{"compound": "ZrSn2PtSe8", "space_group": "P2/m", "system": "at 4 GPa", "method": "HSE06+D3", "calculated band gap E_g [eV]": 0.5}
{"compound": "1T-WSe2", "space_group": "P-3m1", "method": "r2SCAN+D3(BJ)", "E_form [eV per atom]": -0.3, "experimental value": "WSe2 (P63/mmc): formation enthalpy -185.3 kJ/mol (298 K)"}
{"compound": "Ag₂Cr", "space_group": "Cmcm", "method": "DFT-r2SCAN", "remark": "not the ground state", "E_form [eV per atom]": 0.3}
{"compound": "Co₂Fe₂Mn₃", "space_group": "Fmmm", "system": "+2.4% [001] uniaxial strain", "method": "DFT-r2SCAN", "magnetization M [Bohr magnetons per atom]": 2.9}
{"compound": "MoHf₅C₄N₂", "space_group": "C2/m", "method": "BEEF-vdW", "calculated band gap E_g [eV]": 0.0}
{"compound": "RhCoAs₂", "space_group": "Pmn2₁", "method": "PET-OMat-S (machine-learned potential)", "G_H [GPa]": 60.08, "VRH-averaged elastic modulus E [GPa]": 158.8, "ΔE (vs. P21/m phase) [meV atom⁻¹]": 27.41, "Poisson's ratio (Voigt–Reuss–Hill average)": 0.322, "longitudinal wave velocity of the polycrystalline aggregate [km/s]": 5.116, "transverse acoustic velocity v_T in polycrystalline form [km/s]": 2.624}
{"compound": "rhombohedral MoLu₆O₁₂", "system": "-2% [0001] uniaxial strain", "method": "DFT-r2SCAN", "calculated direct band gap [eV]": 2.253}
{"compound": "thoreaulite (SnTa₂O₆)", "method": "RS-DDH", "calculated band gap E_g [eV]": 3.4}